When K4 Pt2 Se3 Te1 (Cm, monoclinic) is calculated with PBE0 (remark: doubtful: it includes the strain energy of another functional's geometry), the ΔH_mix relative to K₂PtTe₂ (Immm) and K₂PtSe₂ (Immm) is 11.25 meV atom⁻¹.

We ran DFT (r2SCAN) on a film with its surfaces parallel to the (101) planes of Ru1 V5 W4 (about 9 Å thick ({510} on the underlying cubic axes), with Cr for the outermost V) and found that its electronic DOS in a window of about ±0.2 eV centered on the Fermi energy is 0.845 states/eV per atom, its DOS spin polarization near E_F is 6.78 % and its highest spin moment of any atom is 1.169 Bohr magnetons.

We ran r2SCAN+SOC on an In-for-Ag substitution in Ag1 Cu6 (R3̄, rhombohedral) (1 in 4) and found that its electronic DOS in a window of about ±0.4 eV centered on the Fermi energy is 0.281 states/eV per atom.

We ran DFT-PBEsol on the Cu1 Sc1 Sr1 Te3(1 1 0) surface (Cmcm, orthorhombic) (4.0 Å film) and found that its electron affinity χ is 3.9 eV.

We ran hybrid DFT (HSE06) on Cu5 Pd7 (C2/m, monoclinic) (remark: doubtful: it includes the strain energy of another functional's geometry) and found that its formation energy from the elements is -0.2 eV atom⁻¹.

We ran WC on Li substituting for Fe (site 2 of 2) in 6H-BaFeO3 (P63/mmc) (1 in 6) and found that its electronic DOS in a window of about ±0.4 eV centered on the Fermi energy is 0.203 states/eV per atom, its DOS spin polarization near E_F is -16.95 %, its net μ_spin per cell is 16.94 Bohr magnetons and its highest spin moment of any atom is 3.577 Bohr magnetons.

When Cu2InGaS4 (I-42m) is calculated with HSE12s, the calculated widest gap in the density of states around E_F is 1.675 eV and the calculated highest occupied to lowest unoccupied eigenvalue gap is 1.675 eV.

We ran DFT-PBEsol on the (11-20) surface of CoNi5 (P-6m2) (4.9 Å film) and found that its mean nearest-neighbour distance is 2.369 Å, its distance between the top and bottom atomic planes of the slab is 3.502 Å and its shortest nearest-neighbor distance is 2.342 Å.

When the Ba1 Ni1 Sn1(0 0 1) surface (P2₁3, cubic) (10.3 Å film) is calculated with hybrid DFT (HSE06) (remark: doubtful: it includes the strain energy of another functional's geometry), the surface energy is 0.8 J/m^2.

We ran HISS on the La2 Pd1 Rh2(1 0 0) surface (P4/mbm, tetragonal) (11.0 Å film) and found that its calculated E_g is 0.0 eV.

When a neutral Ti vacancy (site 1 of 5) in Ge5 Ni1 Pt4 Ti5 (Cm, monoclinic) (45-atom cell) is calculated with r2SCAN+rVV10, the highest spin moment of any atom is 0.312 Bohr magnetons.

We ran PET-OMat-S+D3(BJ) (machine-learned potential) on a sheet of Hf2Pt3S7Se3 (Cm) (1 layer) and found that its energy of cleavage is 0.4 J/m^2.

When the Al3 Cu1 Si2 Zr3(101̄0) surface (P6̄2m, hexagonal) (11.6 Å film) is calculated with TASK, the electronic DOS in a window of about ±0.2 eV centered on the Fermi energy is 0.445 states/eV per atom.

We ran hybrid DFT (HSE06) on the (001) surface of AgNO3 (P21212) (15.3 Å film) and found that its electron affinity χ is 3.6 eV.

When a Ni-for-Hf substitution (4-fold site) in Hf3 Si2 (P4/mbm, tetragonal) (1 in 18) is calculated with MACE-MPA-0 (machine-learned potential), the ΔE_sub is 1.1 eV.

We ran DFT-PBEsol on a film with its surfaces parallel to the (100) planes of O1 Pd1 Sc3 (about 9 Å thick (on the ordered crystal's own axes), with In for the outermost Sc) and found that its electronic DOS in a window of about ±0.2 eV centered on the Fermi energy is 0.750 states/eV per atom.

We ran DFT-PBEsol on Hf2 Mn1 N12 Nb2 Ti7 (I4mm, tetragonal) (middle pair) and found that its electronic DOS in a window of about ±0.4 eV centered on the Fermi energy is 0.426 states/eV per atom, its DOS spin polarization near E_F is -1.59 %, its net μ_spin per cell is 6.128 Bohr magnetons, its highest spin moment of any atom is 2.937 Bohr magnetons and its defect pairing energy (negative when pairing is favourable) is -0.505 eV.

When CrRh2Te4 (C2/m) is calculated with DFT-PBEsol, the shortest nearest-neighbor distance is 2.632 Å.

When the Mo3 Sb2 V3(101̄0) surface (R32, rhombohedral) (4.1 Å film) is calculated with DFT (LDA), the work function Φ is 4.4 eV.

When Ag2ZnSiSe2Te2 (Fmm2) is calculated with BEEF-vdW, the volume is 29 A^3/atom.

We ran HISS on neutral O at an interstitial site in Al2 Ta1 (Pnma, orthorhombic) (24-atom cell) and found that its electronic DOS in a window of about ±0.4 eV centered on the Fermi energy is 0.287 states/eV per atom.

We ran vdW-DF3-opt1 on Au2 Bi1 Sn1 (Pmmn, orthorhombic) and found that its electronic DOS in a window of about ±0.2 eV centered on the Fermi energy is 0.415 states/eV per atom.

When the O7 Sc2 Zr2(0 1 0) surface (C2/m, monoclinic) (8.9 Å film) is calculated with optB88-vdW, the E_vac − E_VBM is 6.9 eV.

We ran PET-OMat-S (machine-learned potential) on P6 Sc5 Zr1 (C2/m, monoclinic) and found that its formation energy from the elements is -1.5 eV atom⁻¹.

We ran hybrid DFT (HSE06) on As substituting for Se (site 3 of 3) in Nb2W2S5Se3 (P1) (1 in 6) and found that its electronic DOS in a window of about ±0.4 eV centered on the Fermi energy is 0.402 states/eV per atom.

We ran hybrid DFT (HSE06) on the (010) surface of In3GaN2As2 (Cm) (5.7 Å film) and found that its E_vac − E_VBM is 5.5 eV.

When Te substituting for As (3-fold site) in As2Se3 (C2/m) (25% Te) is calculated with rVV10, the calculated highest occupied to lowest unoccupied eigenvalue gap is 0.000 eV.

We ran hybrid DFT (HSE06) on SrGaAlSe4 (P4/nbm) and found that its formation energy from the elements is -1.3 eV atom⁻¹.

When Cu3 Ni1 (R3̄m, rhombohedral) is calculated with DFT (r2SCAN), the elastic modulus C33 is 303.0 GPa, the elastic modulus C44 is 50.20 GPa, the ν (Hill average) is 0.348, the aggregate compressional wave velocity V_P is 5.292 km/s, the S-wave velocity of the polycrystalline material is 2.553 km/s and the θ_D from elastic constants is 382.6 K.

When the Al4 In1 P1 Sb4(1 0 0) surface (I4̄, tetragonal) (14.4 Å film) is calculated with hybrid DFT (HSE06), the calculated E_g is 0.9 eV.

We ran DFT (LDA) on a sheet of In4Se3S (Pm) (1 layer) and found that its calculated E_g^dir is 1.499 eV.

When a film with its surfaces parallel to the (001) planes of Ga1 In1 Zn1 (about 12 Å thick (on the ordered crystal's own axes), with Al for the outermost Ga) is calculated with hybrid DFT (HSE06), the calculated E_g is 0.0 eV.